Relaxed structures from a DFT study of SiH3SiH2 adsorbed on Co/Si-terminated CoSi(100) precovered with 8.5 Cl per nm²

They can include metastable forms and reference structures, such as a clean host or a free molecule. Learned potentials proposed many of the starting structures, and made any amorphous part.

A slab (Cl10Co48H5Si50), relaxed in rev-vdW-DF2 with the first 48 atoms held:
113
Lattice="12.4992 0 0 -3.1248 9.3744 0 0 0 25" pbc="T T F"
Co 0 2.219 6
Co 6.25 2.219 6
Co 3.125 5.344 6
Co 9.374 5.344 6
Co 0 8.469 6
Co 6.25 8.469 6
Si 0.983 0 6.055
Si 7.232 0 6.055
Si 4.107 3.125 6.055
Si 10.357 3.125 6.055
Si 0.983 6.25 6.055
Si 7.232 6.25 6.055
Si 4.687 0.58 6.874
Si 10.937 0.58 6.874
Co 2.468 1.562 6.929
Co 8.718 1.562 6.929
Si 1.562 3.704 6.874
Si 7.812 3.704 6.874
Co -0.657 4.687 6.929
Co 5.593 4.687 6.929
Si -1.562 6.829 6.874
Si 4.687 6.829 6.874
Co 2.468 7.812 6.929
Co 8.718 7.812 6.929
Co 4.687 2.468 8.21
Co 10.937 2.468 8.21
Co 1.562 5.593 8.21
Co 7.812 5.593 8.21
Co -1.562 8.718 8.21
Co 4.687 8.718 8.21
Si 0.58 1.562 8.264
Si 6.829 1.562 8.264
Si 3.704 4.687 8.264
Si 9.954 4.687 8.264
Si 0.58 7.812 8.264
Si 6.829 7.812 8.264
Co 5.344 0 9.139
Co 11.594 0 9.139
Si 3.125 0.983 9.084
Si 9.374 0.983 9.084
Co 2.219 3.125 9.139
Co 8.469 3.125 9.139
Si 0 4.107 9.084
Si 6.25 4.107 9.084
Co -0.906 6.25 9.139
Co 5.344 6.25 9.139
Si 3.125 7.232 9.084
Si 9.374 7.232 9.084
Co 0.037 2.22 10.391
Co 6.251 2.229 10.41
Si 10.365 3.127 10.442
Co 9.372 5.343 10.419
Co -0.01 8.445 10.432
Co 6.225 8.467 10.405
Si 4.094 3.127 10.49
Co 3.119 5.351 10.451
Si 0.991 6.222 10.536
Si 7.227 6.224 10.51
Si -2.127 9.364 10.492
Si 4.086 9.366 10.506
Si 4.644 0.541 11.339
Si 10.954 0.56 11.256
Co 2.477 1.537 11.294
Co 8.729 1.528 11.332
Si 1.576 3.697 11.341
Si 7.829 3.69 11.32
Co -0.614 4.629 11.308
Si -1.538 6.749 11.34
Si 4.695 6.804 11.307
Co 8.735 7.791 11.319
Co 5.628 4.638 11.355
Co 2.519 7.764 11.366
Co 11 2.445 12.485
Co 4.716 2.443 12.567
Si 6.833 7.865 12.634
Co -1.583 8.62 12.65
Si 0.626 1.526 12.736
Si 6.817 1.59 12.695
Si 9.99 4.604 12.715
Co 1.629 5.616 12.745
Co 7.88 5.609 12.708
Si 0.602 7.853 12.681
Co 4.684 8.693 12.674
Si 3.757 4.691 12.832
Co 2.257 3.05 13.407
Co 8.514 3.031 13.445
Co 5.489 6.18 13.386
Co 2.244 9.249 13.441
Si 9.535 1.004 13.504
Co -0.877 6.027 13.508
Si 9.404 7.131 13.498
Co 8.442 9.306 13.461
Si 0.042 3.797 13.677
Si 6.307 3.95 13.65
Si 3.347 7.113 13.779
Si 3.661 1.389 14.29
Cl -0.956 9.22 14.806
Cl 8.205 0.003 14.908
H 11.866 0.51 14.866
Cl 0.884 6.154 14.889
Si 7.248 6.37 14.923
H 5.59 6.456 14.943
Cl 10.37 6.268 15.369
Cl 8.876 3.059 15.588
Cl 5.074 0.391 15.666
Cl 2.688 2.808 15.676
Cl -0.443 3.324 15.683
Cl 5.713 3.637 15.665
Si 8.047 8.53 15.671
H 7.616 5.371 15.961
Cl 3.459 6.904 15.951
H 9.232 8.283 16.542
H 7.086 9.282 16.523

A slab (Cl10Co48H5Si50), relaxed in rev-vdW-DF2 with the first 48 atoms held:
113
Lattice="12.4992 0 0 -3.1248 9.3744 0 0 0 25" pbc="T T F"
Co 0 2.219 6
Co 6.25 2.219 6
Co 3.125 5.344 6
Co 9.374 5.344 6
Co 0 8.469 6
Co 6.25 8.469 6
Si 0.983 0 6.055
Si 7.232 0 6.055
Si 4.107 3.125 6.055
Si 10.357 3.125 6.055
Si 0.983 6.25 6.055
Si 7.232 6.25 6.055
Si 4.687 0.58 6.874
Si 10.937 0.58 6.874
Co 2.468 1.562 6.929
Co 8.718 1.562 6.929
Si 1.562 3.704 6.874
Si 7.812 3.704 6.874
Co -0.657 4.687 6.929
Co 5.593 4.687 6.929
Si -1.562 6.829 6.874
Si 4.687 6.829 6.874
Co 2.468 7.812 6.929
Co 8.718 7.812 6.929
Co 4.687 2.468 8.21
Co 10.937 2.468 8.21
Co 1.562 5.593 8.21
Co 7.812 5.593 8.21
Co -1.562 8.718 8.21
Co 4.687 8.718 8.21
Si 0.58 1.562 8.264
Si 6.829 1.562 8.264
Si 3.704 4.687 8.264
Si 9.954 4.687 8.264
Si 0.58 7.812 8.264
Si 6.829 7.812 8.264
Co 5.344 0 9.139
Co 11.594 0 9.139
Si 3.125 0.983 9.084
Si 9.374 0.983 9.084
Co 2.219 3.125 9.139
Co 8.469 3.125 9.139
Si 0 4.107 9.084
Si 6.25 4.107 9.084
Co -0.906 6.25 9.139
Co 5.344 6.25 9.139
Si 3.125 7.232 9.084
Si 9.374 7.232 9.084
Co 0.001 2.223 10.403
Co 6.286 2.221 10.391
Si 4.113 3.123 10.444
Co 9.368 5.346 10.446
Co 3.125 5.352 10.413
Co 6.236 8.447 10.43
Co -0.025 8.466 10.411
Si 10.345 3.12 10.488
Si 0.978 6.233 10.519
Si 7.239 6.216 10.534
Si -2.158 9.364 10.509
Si 4.115 9.367 10.496
Si 10.897 0.538 11.334
Si 4.678 0.56 11.289
Co 2.496 1.514 11.334
Co 8.728 1.532 11.296
Si 1.576 3.691 11.296
Si 7.829 3.693 11.342
Co -0.618 4.627 11.341
Co 5.642 4.632 11.3
Si -1.552 6.781 11.304
Si 4.71 6.757 11.339
Co 2.484 7.806 11.33
Co 8.752 7.755 11.361
Co 4.766 2.461 12.485
Co 10.978 2.436 12.56
Si 6.879 1.535 12.741
Si 0.589 1.572 12.682
Si 3.754 4.625 12.702
Co 1.651 5.62 12.701
Co 7.884 5.603 12.746
Si 0.578 7.892 12.655
Si 6.846 7.857 12.682
Co -1.597 8.63 12.651
Co 4.661 8.631 12.657
Si 10.02 4.674 12.83
Co 8.531 3.039 13.402
Co 2.243 3.074 13.36
Co -0.742 6.139 13.384
Co 8.497 9.239 13.431
Co 5.383 6.042 13.493
Si 3.152 7.152 13.502
Co 2.177 9.345 13.51
Si 0.073 3.924 13.648
Si 6.319 3.808 13.681
Si 3.397 1.222 13.817
Si 9.594 7.073 13.767
Si 9.935 1.371 14.285
Cl 5.291 9.232 14.816
Cl -1.184 9.308 14.816
H 5.685 0.494 14.906
Cl 7.137 6.229 14.877
Si 1.022 6.314 14.909
H -0.643 6.37 14.947
Cl 4.129 6.249 15.365
Cl 2.863 2.723 15.533
Cl 11.335 0.34 15.662
Cl 9.021 2.822 15.669
Cl 5.925 3.401 15.725
Cl -0.381 3.516 15.69
Si 1.79 8.481 15.662
Cl 9.738 6.868 15.94
H 1.4 5.33 15.959
H 0.792 9.201 16.504
H 2.954 8.25 16.567

A slab (Cl10Co48H5Si50), relaxed in rev-vdW-DF2 with the first 48 atoms held:
113
Lattice="12.4992 0 0 -3.1248 9.3744 0 0 0 25" pbc="T T F"
Co 0 2.219 6
Co 6.25 2.219 6
Co 3.125 5.344 6
Co 9.374 5.344 6
Co 0 8.469 6
Co 6.25 8.469 6
Si 0.983 0 6.055
Si 7.232 0 6.055
Si 4.107 3.125 6.055
Si 10.357 3.125 6.055
Si 0.983 6.25 6.055
Si 7.232 6.25 6.055
Si 4.687 0.58 6.874
Si 10.937 0.58 6.874
Co 2.468 1.562 6.929
Co 8.718 1.562 6.929
Si 1.562 3.704 6.874
Si 7.812 3.704 6.874
Co -0.657 4.687 6.929
Co 5.593 4.687 6.929
Si -1.562 6.829 6.874
Si 4.687 6.829 6.874
Co 2.468 7.812 6.929
Co 8.718 7.812 6.929
Co 4.687 2.468 8.21
Co 10.937 2.468 8.21
Co 1.562 5.593 8.21
Co 7.812 5.593 8.21
Co -1.562 8.718 8.21
Co 4.687 8.718 8.21
Si 0.58 1.562 8.264
Si 6.829 1.562 8.264
Si 3.704 4.687 8.264
Si 9.954 4.687 8.264
Si 0.58 7.812 8.264
Si 6.829 7.812 8.264
Co 5.344 0 9.139
Co 11.594 0 9.139
Si 3.125 0.983 9.084
Si 9.374 0.983 9.084
Co 2.219 3.125 9.139
Co 8.469 3.125 9.139
Si 0 4.107 9.084
Si 6.25 4.107 9.084
Co -0.906 6.25 9.139
Co 5.344 6.25 9.139
Si 3.125 7.232 9.084
Si 9.374 7.232 9.084
Co -0.001 2.218 10.393
Co 6.263 2.237 10.406
Co 9.381 5.342 10.421
Co 3.155 5.351 10.41
Co -0.003 8.462 10.425
Co 6.222 8.454 10.434
Si 4.113 3.111 10.488
Si 10.357 3.101 10.483
Si 7.232 6.223 10.504
Si 0.994 6.252 10.468
Si -2.153 9.361 10.51
Si 4.092 9.368 10.533
Si 10.863 0.548 11.336
Co 2.486 1.526 11.297
Co 8.711 1.567 11.316
Si 1.585 3.667 11.284
Si 7.836 3.694 11.314
Co -0.615 4.648 11.311
Si -1.536 6.803 11.3
Si 4.702 6.777 11.336
Co 2.491 7.775 11.347
Co 8.718 7.765 11.338
Si 4.642 0.53 11.359
Co 5.651 4.643 11.36
Co 1.589 5.568 12.527
Co 4.768 2.44 12.566
Co 11.009 2.45 12.583
Si 0.61 1.563 12.676
Si 10.076 4.618 12.684
Co 7.885 5.55 12.73
Si 6.796 7.774 12.694
Co -1.591 8.646 12.652
Co 4.599 8.597 12.695
Si 6.898 1.579 12.752
Si 3.73 4.688 12.757
Si 0.612 7.766 12.782
Co 11.48 0.022 13.446
Co 2.321 3.063 13.362
Co 2.221 9.258 13.445
Co 8.606 3.164 13.51
Co -0.879 6.121 13.462
Co 5.373 6.08 13.495
Si 9.405 7.157 13.49
Si 0.171 4.02 13.61
Si 6.289 3.906 13.72
Si 3.082 7.031 13.688
Si 3.7 1.409 14.287
Si 9.884 1.457 14.417
Cl 2.035 0.04 14.801
Cl 8.23 0.004 14.77
Si 8.695 4.97 14.939
H -0.35 6.311 14.939
H 8.709 3.184 15.049
Cl 8.403 8.207 15.307
Cl 2.956 2.95 15.634
Cl -0.092 3.31 15.581
Cl 5.539 6.419 15.607
Cl 2.39 6.495 15.631
Cl 5.009 0.273 15.669
Cl 6.094 3.279 15.758
Si -1.743 5.924 15.75
H 7.692 5.293 15.992
H -2.051 7.249 16.351
Cl 10.083 1.552 16.541
H -1.157 5.151 16.872

A slab (Cl10Co48H5Si50), relaxed in rev-vdW-DF2 with the first 48 atoms held:
113
Lattice="12.4992 0 0 -3.1248 9.3744 0 0 0 25" pbc="T T F"
Co 0 2.219 6
Co 6.25 2.219 6
Co 3.125 5.344 6
Co 9.374 5.344 6
Co 0 8.469 6
Co 6.25 8.469 6
Si 0.983 0 6.055
Si 7.232 0 6.055
Si 4.107 3.125 6.055
Si 10.357 3.125 6.055
Si 0.983 6.25 6.055
Si 7.232 6.25 6.055
Si 4.687 0.58 6.874
Si 10.937 0.58 6.874
Co 2.468 1.562 6.929
Co 8.718 1.562 6.929
Si 1.562 3.704 6.874
Si 7.812 3.704 6.874
Co -0.657 4.687 6.929
Co 5.593 4.687 6.929
Si -1.562 6.829 6.874
Si 4.687 6.829 6.874
Co 2.468 7.812 6.929
Co 8.718 7.812 6.929
Co 4.687 2.468 8.21
Co 10.937 2.468 8.21
Co 1.562 5.593 8.21
Co 7.812 5.593 8.21
Co -1.562 8.718 8.21
Co 4.687 8.718 8.21
Si 0.58 1.562 8.264
Si 6.829 1.562 8.264
Si 3.704 4.687 8.264
Si 9.954 4.687 8.264
Si 0.58 7.812 8.264
Si 6.829 7.812 8.264
Co 5.344 0 9.139
Co 11.594 0 9.139
Si 3.125 0.983 9.084
Si 9.374 0.983 9.084
Co 2.219 3.125 9.139
Co 8.469 3.125 9.139
Si 0 4.107 9.084
Si 6.25 4.107 9.084
Co -0.906 6.25 9.139
Co 5.344 6.25 9.139
Si 3.125 7.232 9.084
Si 9.374 7.232 9.084
Co 0.003 2.212 10.425
Co 6.254 2.211 10.421
Co 9.393 5.346 10.393
Co 3.145 5.367 10.42
Co 0.019 8.475 10.416
Co 6.249 8.466 10.427
Si 4.098 3.12 10.489
Si 10.37 3.116 10.494
Si 0.983 6.243 10.491
Si 7.239 6.246 10.463
Si -2.137 9.373 10.471
Si 4.104 9.357 10.521
Si 10.97 0.543 11.311
Si 4.681 0.563 11.344
Co 2.508 1.516 11.328
Co 8.76 1.517 11.349
Si 7.834 3.674 11.293
Co -0.646 4.667 11.3
Co 5.607 4.655 11.336
Si -1.549 6.797 11.3
Si 4.719 6.821 11.298
Co 8.736 7.776 11.314
Si 1.516 3.637 11.376
Co 2.472 7.809 11.425
Co 7.85 5.577 12.52
Co -1.58 8.697 12.546
Co 10.951 2.434 12.636
Co 4.715 2.468 12.585
Co 1.617 5.546 12.569
Si 6.83 1.569 12.695
Si 9.976 4.707 12.715
Si 0.547 7.864 12.743
Co 4.699 8.685 12.698
Si 0.624 1.508 12.757
Si 3.732 4.617 12.782
Si 6.895 7.731 12.759
Co 8.478 3.008 13.436
Co 5.384 6.148 13.429
Co -0.841 6.219 13.401
Si 9.501 0.912 13.54
Co 2.287 2.974 13.462
Si 3.222 6.992 13.498
Co 8.47 9.236 13.455
Co 5.278 0.036 13.583
Si 6.393 4.02 13.557
Si 9.491 7.121 13.666
Si 3.031 0.818 13.778
Si 0.608 4.592 14.312
Cl -0.944 3.151 14.747
H 5.384 6.556 14.974
Cl 5.161 9.241 14.989
Cl 5.347 1.492 15.255
Cl 2.559 7.553 15.444
Cl 11.428 0.194 15.591
Cl 8.457 3.069 15.611
Si 5.62 5.031 15.561
Cl 8.99 6.456 15.611
Cl 2.401 0.197 15.703
Cl 1.999 3.558 15.682
Cl -0.288 6.049 15.68
H 4.255 4.557 15.911
Si 6.609 5.622 17.625
H 6.64 7.11 17.726
H 7.946 5.03 17.881
H 5.623 5.081 18.61

A slab (Cl10Co48H5Si50), relaxed in rev-vdW-DF2 with the first 48 atoms held:
113
Lattice="12.4992 0 0 -3.1248 9.3744 0 0 0 25" pbc="T T F"
Co 0 2.219 6
Co 6.25 2.219 6
Co 3.125 5.344 6
Co 9.374 5.344 6
Co 0 8.469 6
Co 6.25 8.469 6
Si 0.983 0 6.055
Si 7.232 0 6.055
Si 4.107 3.125 6.055
Si 10.357 3.125 6.055
Si 0.983 6.25 6.055
Si 7.232 6.25 6.055
Si 4.687 0.58 6.874
Si 10.937 0.58 6.874
Co 2.468 1.562 6.929
Co 8.718 1.562 6.929
Si 1.562 3.704 6.874
Si 7.812 3.704 6.874
Co -0.657 4.687 6.929
Co 5.593 4.687 6.929
Si -1.562 6.829 6.874
Si 4.687 6.829 6.874
Co 2.468 7.812 6.929
Co 8.718 7.812 6.929
Co 4.687 2.468 8.21
Co 10.937 2.468 8.21
Co 1.562 5.593 8.21
Co 7.812 5.593 8.21
Co -1.562 8.718 8.21
Co 4.687 8.718 8.21
Si 0.58 1.562 8.264
Si 6.829 1.562 8.264
Si 3.704 4.687 8.264
Si 9.954 4.687 8.264
Si 0.58 7.812 8.264
Si 6.829 7.812 8.264
Co 5.344 0 9.139
Co 11.594 0 9.139
Si 3.125 0.983 9.084
Si 9.374 0.983 9.084
Co 2.219 3.125 9.139
Co 8.469 3.125 9.139
Si 0 4.107 9.084
Si 6.25 4.107 9.084
Co -0.906 6.25 9.139
Co 5.344 6.25 9.139
Si 3.125 7.232 9.084
Si 9.374 7.232 9.084
Co 0.032 2.216 10.389
Co 6.263 2.235 10.408
Si 10.364 3.127 10.447
Co 9.377 5.34 10.425
Co 3.128 5.352 10.439
Co -0.02 8.447 10.423
Co 6.224 8.456 10.414
Si 7.219 0.003 10.488
Si 4.104 3.13 10.488
Si 0.986 6.22 10.516
Si 7.236 6.221 10.511
Si -2.134 9.363 10.496
Si 4.639 0.564 11.317
Si 10.947 0.556 11.26
Co 2.474 1.537 11.291
Co 8.729 1.528 11.334
Si 1.572 3.687 11.33
Si 7.83 3.701 11.326
Co -0.605 4.632 11.306
Si -1.539 6.752 11.341
Si 4.708 6.791 11.347
Co 2.492 7.788 11.326
Co 8.728 7.782 11.33
Co 5.631 4.668 11.37
Co 11 2.445 12.488
Co 4.728 2.451 12.573
Si 6.817 7.857 12.643
Si 0.625 1.529 12.744
Si 6.824 1.604 12.697
Si 3.759 4.641 12.746
Si 10.012 4.606 12.719
Co 1.643 5.612 12.713
Si 0.577 7.881 12.66
Co -1.591 8.626 12.656
Co 4.671 8.695 12.65
Co 7.888 5.608 12.754
Co 8.522 3.038 13.442
Co 2.26 3.05 13.401
Co 2.21 9.296 13.439
Si 9.525 1.01 13.525
Co -0.844 6.041 13.512
Si 3.143 7.208 13.522
Si 9.414 7.156 13.513
Co 8.421 9.321 13.473
Co 5.44 6.196 13.595
Si 0.048 3.805 13.673
Si 6.318 3.94 13.693
Si 3.654 1.381 14.279
H 6.135 7.075 14.754
Cl -0.961 9.235 14.823
H 11.868 0.569 14.855
Cl 0.978 6.221 14.908
Cl 5.053 9.362 14.916
Si 7.533 6.283 14.961
Cl -2.033 6.239 15.407
Cl 3.968 6.363 15.41
Cl 8.949 2.999 15.589
Cl 5.093 0.329 15.683
Cl 2.739 2.81 15.675
Cl -0.381 3.355 15.697
Cl 5.797 3.578 15.719
Si 8.176 8.531 15.666
H 7.637 5.337 16.099
H 9.37 8.392 16.548
H 7.106 9.137 16.505

A slab (Cl10Co48Si48), relaxed in rev-vdW-DF2 with the first 48 atoms held:
106
Lattice="12.4992 0 0 -3.1248 9.3744 0 0 0 25" pbc="T T F"
Co 0 2.219 6
Co 6.25 2.219 6
Co 3.125 5.344 6
Co 9.374 5.344 6
Co 0 8.469 6
Co 6.25 8.469 6
Si 0.983 0 6.055
Si 7.232 0 6.055
Si 4.107 3.125 6.055
Si 10.357 3.125 6.055
Si 0.983 6.25 6.055
Si 7.232 6.25 6.055
Si 4.687 0.58 6.874
Si 10.937 0.58 6.874
Co 2.468 1.562 6.929
Co 8.718 1.562 6.929
Si 1.562 3.704 6.874
Si 7.812 3.704 6.874
Co -0.657 4.687 6.929
Co 5.593 4.687 6.929
Si -1.562 6.829 6.874
Si 4.687 6.829 6.874
Co 2.468 7.812 6.929
Co 8.718 7.812 6.929
Co 4.687 2.468 8.21
Co 10.937 2.468 8.21
Co 1.562 5.593 8.21
Co 7.812 5.593 8.21
Co -1.562 8.718 8.21
Co 4.687 8.718 8.21
Si 0.58 1.562 8.264
Si 6.829 1.562 8.264
Si 3.704 4.687 8.264
Si 9.954 4.687 8.264
Si 0.58 7.812 8.264
Si 6.829 7.812 8.264
Co 5.344 0 9.139
Co 11.594 0 9.139
Si 3.125 0.983 9.084
Si 9.374 0.983 9.084
Co 2.219 3.125 9.139
Co 8.469 3.125 9.139
Si 0 4.107 9.084
Si 6.25 4.107 9.084
Co -0.906 6.25 9.139
Co 5.344 6.25 9.139
Si 3.125 7.232 9.084
Si 9.374 7.232 9.084
Co 0.026 2.218 10.401
Co 6.259 2.24 10.408
Co 3.119 5.347 10.442
Co 9.395 5.342 10.415
Co -0.011 8.452 10.438
Co 6.269 8.461 10.403
Si 7.233 0.013 10.458
Si 4.1 3.12 10.498
Si 10.367 3.124 10.457
Si 0.981 6.229 10.544
Si 7.238 6.22 10.478
Si -2.132 9.35 10.502
Si 10.942 0.528 11.296
Si 4.656 0.57 11.333
Co 2.478 1.536 11.301
Co 8.72 1.558 11.285
Si 1.571 3.705 11.338
Si 7.824 3.667 11.333
Co -0.62 4.632 11.346
Co 5.617 4.656 11.347
Si 4.697 6.815 11.305
Co 2.5 7.799 11.324
Co 8.732 7.771 11.31
Si -1.541 6.75 11.375
Co 10.96 2.411 12.511
Co 4.765 8.774 12.54
Co 4.763 2.46 12.589
Co 7.834 5.553 12.6
Si 0.595 1.528 12.693
Si 9.975 4.609 12.748
Si 6.839 7.747 12.749
Si 0.588 7.9 12.7
Co -1.619 8.612 12.677
Si 6.873 1.571 12.8
Si 3.744 4.652 12.764
Co 1.636 5.646 12.755
Co 2.256 3.051 13.404
Co 5.355 6.177 13.417
Co 2.274 9.3 13.44
Si 9.46 0.88 13.524
Co 8.557 2.961 13.519
Si 9.319 7.082 13.533
Si 3.29 7.285 13.537
Co 8.453 9.23 13.456
Co -0.883 6.065 13.577
Si 0.035 3.811 13.669
Si 6.36 4.035 13.716
Si 3.698 1.388 14.285
Cl -1.024 9.295 14.818
Cl 1.004 6.215 14.949
Cl 10.49 0.098 15.423
Cl 10.19 6.39 15.429
Cl 4.308 6.784 15.435
Cl 8.824 3.012 15.639
Cl 5.17 0.409 15.678
Cl 2.789 2.85 15.665
Cl -0.434 3.381 15.678
Cl 5.86 3.933 15.757
